Simulation summary

Calculations on platinum at a substitutional site (PtSi) in diamond cubic Si (Fd-3m) (spin magnetic moments of 1 and 0 μB in charge states +1 and 0, respectively) with HSE06 hybrid DFT (remark: the spin is unsure; such values missed their lab check) yield a relaxation energy (charge +1, from the geometry of charge 0) of 0.15 eV, a Huang Rhys factor (charge +1, from the geometry of charge 0) of 12, an effective phonon energy (charge +1, along the +1/0 configuration coordinate) of 12 meV, a relaxation energy (charge 0, from the geometry of charge +1) of 0.18 eV, a Huang Rhys factor (charge 0, from the geometry of charge +1) of 9.5 and an effective phonon energy (charge 0, along the +1/0 configuration coordinate) of 19 meV.
With DD-r2SCAN, we obtain for the vacancy–tin complex (VO–SnHf) in monoclinic HfO2 (O site, CN = 3 (Hf), d_avg = 2.08 Å, M = 1 μB (q = -1), 0 μB (q = -2)) (remark: such values missed their lab check) a relaxation energy (charge -1, from the geometry of charge -2) of 0.79 eV, a Huang Rhys factor (charge -1, from the geometry of charge -2) of 20, an effective phonon energy (charge -1, along the -1/-2 configuration coordinate) of 31 meV, a relaxation energy (charge -2, from the geometry of charge -1) of 0.75 eV, a Huang Rhys factor (charge -2, from the geometry of charge -1) of 19 and an effective phonon energy (charge -2, along the -1/-2 configuration coordinate) of 29 meV.
Calculations on substitutional phosphorus on the nitrogen site (PN) in β-Si3N4 (at the N site with 3 Si neighbors (average distance 1.74 Å), spin moment 1 μB in the +1 charge state and 0 μB in the 0 charge state, with the +1 charge state in a metastable structure) with HSE06 hybrid DFT (remark: one charge is never the lowest (negative U); from an extrapolated curve; such values missed their lab check) yield a relaxation energy (charge +1, from the geometry of charge 0) of 1.08 eV.
With r2SCAN meta-GGA, we obtain for substitutional iron on the aluminum site (FeAl) in α-Al2O3 (R-3c) (total magnetization (μB): 2 for q = +1, 3 for q = 0, metastable minimum for q = 0) (remark: a lower electronic state was found; such values missed their lab check) a relaxation energy (charge +1, from the geometry of charge 0) of 1.15 eV, a Huang Rhys factor (charge +1, from the geometry of charge 0) of 15, an effective phonon energy (charge +1, along the +1/0 configuration coordinate) of 66 meV, a relaxation energy (charge 0, from the geometry of charge +1) of 1.27 eV, a Huang Rhys factor (charge 0, from the geometry of charge +1) of 17 and an effective phonon energy (charge 0, along the +1/0 configuration coordinate) of 67 meV.
With r2SCAN meta-GGA, we obtain for Cu on Si's site in α-quartz SiO2 (P3221) (net spin 3 μB at charge 0 and 2 μB at charge -1) (remark: such values missed their lab check) a relaxation energy (charge 0, from the geometry of charge -1) of 0.80 eV, a Huang Rhys factor (charge 0, from the geometry of charge -1) of 24, an effective phonon energy (charge 0, along the 0/-1 configuration coordinate) of 22 meV, a relaxation energy (charge -1, from the geometry of charge 0) of 0.90 eV, a Huang Rhys factor (charge -1, from the geometry of charge 0) of 26 and an effective phonon energy (charge -1, along the 0/-1 configuration coordinate) of 25 meV.
With DD-r2SCAN, we obtain for a vacant nitrogen site (VN) in hexagonal GaN (spin magnetic moments of 0 and 1 μB in charge states +3 and +2, respectively) (remark: one charge is never the lowest (negative U); such values missed their lab check) a relaxation energy (charge +3, from the geometry of charge +2) of 0.86 eV, a Huang Rhys factor (charge +3, from the geometry of charge +2) of 37, an effective phonon energy (charge +3, along the +3/+2 configuration coordinate) of 20 meV, a relaxation energy (charge +2, from the geometry of charge +3) of 0.95 eV, a Huang Rhys factor (charge +2, from the geometry of charge +3) of 37 and an effective phonon energy (charge +2, along the +3/+2 configuration coordinate) of 23 meV.
Calculations on the hydrogen–phosphorus complex (H_i–P_Si) in 4H-SiC (h configuration on the Si sublattice, M(q = +2) = 0 μ_B, M(q = +1) = 1 μ_B, with the q = +2 state metastable) with DD-r2SCAN (remark: one charge is never the lowest (negative U); the pair isn't bound at some charges; such values missed their lab check) yield a relaxation energy (charge +2, from the geometry of charge +1) of 1.37 eV.